Computed values

crystal & space group & functional & result \\
\hline
K$_2$PdAs$_2$ & Cmcm, #63 & DFT-r2SCAN & largest atomic moment 0.10 μB; magnetisation 0.05 T; size of the spin polarisation at Fermi level 38 %; lead of parallel spins over the best other order 15.3 meV per magnetic atom \\
divanadium phosphide (V$_2$P) & Pmmn, #59 & DFT-r2SCAN & largest atomic moment 0.90 μB; magnetisation 0.00 T; size of the spin polarisation at Fermi level 0.0 %; lead of parallel spins over the best other order -14 meV per magnetic atom \\
NiTc$_2$O$_8$ & C2/c, #15 & DFT-r2SCAN & largest atomic moment 1.64 μB; magnetisation 0.00 T; lead of parallel spins over the best other order -1 meV per magnetic atom \\
WFeCo$_2$H & P4/mmm, #123 & DFT-r2SCAN & largest atomic moment 1.31 μB; magnetisation 0.30 T; size of the spin polarisation at Fermi level 8 %; lead of parallel spins over the best other order 8.7 meV per magnetic atom \\